PBEsol on HSE06 geometries run on amorphous SiO2 with a monoclinic HfO2(001) overlayer, O vacancy with 2 La in place of 2 Hf beside it (charge 0; 0.9 Å into the monoclinic HfO2 from the interface; nearest its centre are La at 1.9 Å, La at 2.0 Å and O at 2.1 Å) in a stack (remark: atoms' shifts narrowly missed their lab check; one small model of the interface; includes a wider rearrangement of the stack) finished: initial-state O 1s binding-energy shift caused by the defect (one atom 2.1 Å from the defect's centre) = 0.18 eV, initial-state O 1s binding-energy shift caused by the defect (one atom 2.5 Å from the defect's centre) = -0.80 eV, initial-state O 1s binding-energy shift caused by the defect (one atom 2.8 Å from the defect's centre, the lower in value of 2 sorts there) = -0.36 eV, initial-state O 1s binding-energy shift caused by the defect (one atom 2.8 Å from the defect's centre, the higher in value of 2 sorts there) = 0.31 eV, initial-state O 1s binding-energy shift caused by the defect (one atom 2.9 Å from the defect's centre, the lower in value of 2 sorts there) = -0.35 eV, initial-state O 1s binding-energy shift caused by the defect (one atom 2.9 Å from the defect's centre, the higher in value of 2 sorts there) = 0.33 eV
HISS run on monoclinic HfO2 [P21/c], N on O's site next to interstitial H, on the O site with 3 Hf neighbours at a mean 2.08 Å, net spin 1 μB at charge +3 and 0 μB at charge +2, in a metastable form at charge +2 (remark: one charge is never the lowest (negative U); it has rearranged away from the named sites; the pair isn't bound at some charges; such barriers missed their lab check, and real ones can be far lower) finished: Marcus capture barrier (electron capture at charge +3) = 0.92 eV
LAK on r2SCAN geometries run on amorphous In-Ga-Zn oxide (In:Ga:Zn = 5:1:6), O atom (bonded to 2 In and 1 Ga at 1.84 to 2.14 Å), defect-free, quenched sample 4 (remark: such values missed their lab check; a learned potential made the glass) finished: quadrupole coupling C_Q of ¹⁷O = 4.52 MHz
rev-vdW-DF2 on r2SCAN+rVV10 geometries run on one Ta atom on free-standing pristine hexagonal bilayer SiO2 (remark: not checked against measurements; a lower path may be missing; assumes that the spin changes freely) finished: barrier to pass through the sheet from its deepest site = 2.83 eV
vdW-DF2 run on OH/c-TaN(100), clean surface, distorted, molecularly adsorbed at 0.65 per nm² (remark: the thin slab distorts; the surface is metastable, as it has a lower form) finished: shortest bond from adsorbate O to surface Ta = 1.96 Å
r2SCAN+rVV10 run on zinc-blende indium antimonide, Mo at an interstitial site finished: Bader charge of the Mo atom (defect charge +2) = 0.48 e, Bader charge of the Mo atom (defect charge +1) = 0.41 e
ωB97X-D3(BJ) run on gaseous COCl2⁺, doublet, cation of: carbonyl chloride finished: C-O distance = 1.243 Å, C-Cl distance (center to ligand) = 1.650 Å, Cl-C-Cl angle = 125 degrees, Cl-C-O angle = 117 degrees
ωB97M-V//ωB97X-D3(BJ) run on gaseous Al(O2CH), name: (formato)aluminium finished: ground-state spin multiplicity = 1
r2SCAN run on zinc-blende aluminum arsenide [F-43m], Al vacancy, lowest-energy configuration for each charge state (remark: the spin is unsure; not checked against measurements) finished: relaxation volume (charge -1, Fermi level at the valence band top) = -7.4 Å³, relaxation volume (charge -1, Fermi level at the conduction band bottom) = -4.2 Å³, slope of the formation energy with tensile biaxial strain in the (001) plane (charge -1, Fermi level at the valence band top, minimum over orientations) = 6 meV/%, slope of the formation energy with tensile biaxial strain in the (001) plane (charge -1, Fermi level at the valence band top, maximum over orientations) = 52 meV/%, slope of the formation energy with tensile strain under uniaxial stress along [110] (charge -1, Fermi level at the valence band top, minimum over orientations) = -24 meV/%, slope of the formation energy with tensile strain under uniaxial stress along [110] (charge -1, Fermi level at the valence band top, maximum over orientations) = 29 meV/%
PW6B95-D3(BJ)//ωB97X-D3(BJ) run on the gas-phase silylation Al(CH3)2Cl + SiH4 → Al(SiH3)(CH3)Cl + CH4 (remark: not checked against measurements) finished: reaction enthalpy at 298 K = -4.0 kJ/mol
PBEsol + Boltzmann transport with a constant mean free path run on orthorhombic LuCd3 [Cmcm], at the r2SCAN equilibrium geometry, lattice constants ordered c < a < b (remark: not checked against measurements) finished: transverse orbital magnetoresistance Δρ/ρ (averaged over three axes, with field times mean free path at 100 T nm) = 2.5 %, transverse orbital magnetoresistance Δρ/ρ (averaged over three axes, with field times mean free path at 1000 T nm) = 52 %, longitudinal orbital magnetoresistance Δρ/ρ (averaged over three axes, with field times mean free path at 100 T nm) = 1.0 %, longitudinal orbital magnetoresistance Δρ/ρ (averaged over three axes, with field times mean free path at 1000 T nm) = 18 %
ωB97M-V//ωB97X-D3(BJ) run on gas-phase DEA reaction CH2SH + e⁻ → H2CS⁻ + H, parent molecule: sulfanylmethyl radical (remark: not checked against measurements) finished: thermochemical threshold energy at 0 K = 1.36 eV
r2SCAN run on wz-Zn0.67Mg0.33O with a cation-site Ca concentration of 4.17%, zero pressure, one Zn30Mg16Ca2O48 SQS, single-domain state (remark: not checked against measurements) finished: elastic constant C11 = 200 GPa, elastic constant C12 = 117 GPa, elastic constant C13 = 104 GPa, elastic constant C33 = 179 GPa, elastic constant C44 = 43 GPa
r2SCAN-D4/SMD//B3LYP-D4 with 12 explicit outer waters run on reaction [Zr(OH)4(H2O)2] + CH3O3S⁻ + H⁺ ⇌ [Zr(CH3O3S)(OH)3(H2O)2] + H2O in aqueous solution, ligand, in any protonation state: methanesulfonate (remark: not checked against measurements, and ωB97M-V/SMD's mean absolute error on binding constants is 1.8 log units) finished: log10 of the equilibrium constant at 25 °C = 2.8
HSE06 run on O-site N dopant in low-density a-InGaZnO4 (5.24 g/cc), O site originally coordinated by two Zn at 1.99 and 2.00 Å and two In at 2.05 and 2.16 Å (remark: a learned potential made the glass; not checked against measurements, and a related check on crystals missed; one site in one model) finished: transition level above valence band (+1/-1) = 1.49 eV
HSE06 on r2SCAN geometries run on amorphous In-Ga-Zn oxide (In:Ga:Zn = 1:1:4), O atom (neighbours Zn at 1.91 Å (which has 4 O), Zn at 1.96 Å (4 O), In at 2.05 Å (3 O); 3.22 Å from the defect) at an O vacancy (charge +1; the missing O was bonded to 1 In and 2 Zn; nearest metals Zn at 1.8 Å, In at 1.9 Å, Zn at 1.9 Å, Zn at 2.9 Å and In at 3.0 Å) (remark: not checked against measurements; a learned potential made the glass; this form is never the stable one in HSE06) finished: isotropic ¹⁷O hyperfine coupling = -21.7 MHz, principal ¹⁷O hyperfine value (smallest in size) = -4.7 MHz, principal ¹⁷O hyperfine value (middle in size) = -5.2 MHz, principal ¹⁷O hyperfine value (largest in size) = -55.0 MHz